Computed values

At the HSE06 on r2SCAN geometries level, an O atom (neighbours In at 2.15 Å (which has 5 O), In at 2.25 Å (6 O), In at 2.30 Å (5 O), In at 2.44 Å (6 O); 2.31 Å from the defect) at interstitial H (charge -1; as H on metal; nearest metals In at 1.7 Å, In at 1.9 Å, In at 2.7 Å, In at 2.8 Å and In at 3.4 Å) in a-In-Zn-O (cation ratio In:Zn = 1:1) (remark: such values missed their lab check; a learned potential made the glass; usually not the lowest form at this charge) shows a C_Q(¹⁷O) of 2.75 MHz and an electric field gradient asymmetry parameter of 0.35.
At the r2SCAN with semicore states level, an O atom (bonded to 1 In, 1 Ga and 1 Zn at 1.82 to 2.07 Å) in amorphous indium gallium zinc oxide with an atomic ratio of In:Ga:Zn = 3:2:1 (defect-free, quenched sample 2) (remark: such values missed their lab check; a learned potential made the glass) shows a C_Q(¹⁷O) of 3.73 MHz.
At the LAK on r2SCAN geometries level, an O atom (bonded to 2 In and 2 Ga; to 1 In, 2 Ga and 1 Zn without the defect; 2.46 Å from the defect) at interstitial H (charge -1; as H on metal; nearest metals Zn at 1.7 Å, Ga at 1.8 Å, Ga at 3.0 Å, Zn at 3.3 Å and Ga at 3.3 Å) in a-InGaZnO4 (cooling rate 3 K/ps) (remark: such values missed their lab check; a learned potential made the glass; usually not the lowest form at this charge; includes a lasting rearrangement of the glass; the sign means little, as η is near 1) shows a C_Q(¹⁷O) of -3.54 MHz.
At the r²SCAN level, an O atom (bonded to 1 Ga and 2 Zn at 1.79 to 2.04 Å) in amorphous In-Ga-Zn oxide (In:Ga:Zn = 1:3:6) (defect-free, quenched sample 3) (remark: such values missed their lab check; a learned potential made the glass) shows a C_Q(¹⁷O) of 4.56 MHz and an electric field gradient asymmetry parameter of 0.89.
According to LAK on r2SCAN geometries, an O atom (bonded to 1 In, 1 Ga and 1 Zn; 3.95 Å from the defect) at an O vacancy (charge 0; the missing O was bonded to 3 In and 1 Zn; nearest metals Zn at 1.5 Å, In at 2.0 Å, In at 2.4 Å, In at 2.7 Å and In at 3.4 Å) in amorphous indium gallium zinc oxide with an atomic ratio of In:Ga:Zn = 3:1:2 (remark: such values missed their lab check; a learned potential made the glass; includes a lasting rearrangement of the glass) has a C_Q(¹⁷O) of -4.53 MHz.
At the HSE06 on r2SCAN geometries level, an O atom (bonded to 3 Ga at 1.84 to 2.01 Å) (the higher in coupling of 2 such) in amorphous Ga2O3 (defect-free, quenched sample 3) (remark: such values missed their lab check; a learned potential made the glass) shows a C_Q(¹⁷O) of 6.24 MHz.
According to HSE06 on r2SCAN geometries, an O atom (bonded to 1 In, 1 Ga and 2 Zn at 1.86 to 2.24 Å) in amorphous indium gallium zinc oxide with an atomic ratio of In:Ga:Zn = 1:1:2 (defect-free, quenched sample 5) (remark: such values missed their lab check; a learned potential made the glass) has a C_Q(¹⁷O) of 3.61 MHz.
According to r²SCAN, an O atom (bonded to 1 In, 1 Ga and 1 Zn; 2.82 Å from the defect) at an O vacancy holding one H (charge +1; as H on metal; the missing O was bonded to 1 In and 3 Zn; nearest metals In at 2.0 Å, Zn at 2.1 Å, Zn at 2.2 Å, Zn at 2.7 Å and Zn at 3.2 Å) in amorphous indium gallium zinc oxide with an atomic ratio of In:Ga:Zn = 3:1:1 (remark: such values missed their lab check; a learned potential made the glass) has a C_Q(¹⁷O) of 4.23 MHz and an electric field gradient asymmetry parameter of 0.73.
At the r²SCAN level, an O atom (bonded to 3 Ga; 3.74 Å from the defect) at an O vacancy holding one H (charge +1; as H on metal; the missing O was bonded to 3 Ga; nearest metals Ga at 1.8 Å, Ga at 1.8 Å, Ga at 2.2 Å, Ga at 3.5 Å and Ga at 3.9 Å) in a-In-Ga-O (cation ratio In:Ga = 1:5) (remark: such values missed their lab check; a learned potential made the glass) shows a C_Q(¹⁷O) of 4.86 MHz and an electric field gradient asymmetry parameter of 0.08.
According to r²SCAN, an O atom (bonded to 1 In, 1 Ga and 2 Zn at 1.92 to 2.23 Å) in amorphous In-Ga-Zn oxide (In:Ga:Zn = 2:1:3) (defect-free, quenched sample 1) (remark: such values missed their lab check; a learned potential made the glass; the sign means little, as η is near 1) has a C_Q(¹⁷O) of 1.96 MHz and an electric field gradient asymmetry parameter of 0.93.
At the HSE06 on r2SCAN geometries level, an O atom (neighbours Ga at 1.79 Å (which has 4 O), Zn at 1.92 Å (3 O), Zn at 1.93 Å (4 O); 2.71 Å from the defect) at an O vacancy (charge 0; the missing O was bonded to 1 Ga and 2 Zn; nearest metals Ga at 1.6 Å, Zn at 1.6 Å, Zn at 1.7 Å, Zn at 3.2 Å and Ga at 3.3 Å) in amorphous Ga-Zn oxide (Ga:Zn = 1:5) (remark: such values missed their lab check; a learned potential made the glass) shows a C_Q(¹⁷O) of 4.05 MHz and an electric field gradient asymmetry parameter of 0.69.
At the LAK on r2SCAN geometries level, an O atom (bonded to 1 In and 3 Zn; 3.18 Å from the defect) at an O vacancy holding one H (charge +1; as H on metal; the missing O was bonded to 1 In and 3 Zn; nearest metals Zn at 1.6 Å, Zn at 2.3 Å, In at 2.3 Å, Zn at 2.9 Å and Zn at 3.6 Å) in a-In-Zn-O (cation ratio In:Zn = 1:2) (remark: such values missed their lab check; a learned potential made the glass; includes a lasting rearrangement of the glass) shows a C_Q(¹⁷O) of 2.07 MHz.